First-principles data

[optB88-vdW on rev-vdW-DF2 geometries] clean Cu(110), ordered monolayer of the thiol C8H18S (R-SH → RS* + ½ H2, R = octyl), 5.58 molecules per nm², 1 per cell (remark: this kind of calculation missed its lab check; without the metal adatoms that real thiolates bind; such changes were mostly too negative; noisy by about 0.05 eV; a thicker slab binds a little more weakly): change in work function on coating = -0.68 eV
[rev-vdW-DF2] bare Rh(111), ordered monolayer of the phosphonic acid C18H39O3P (R-PO(OH)2 → RPO3* + H2, R = octadecyl), 3.22 molecules per nm², 1 per cell (remark: this kind of calculation missed its lab check; such changes were mostly too negative): change in work function on coating = -0.83 eV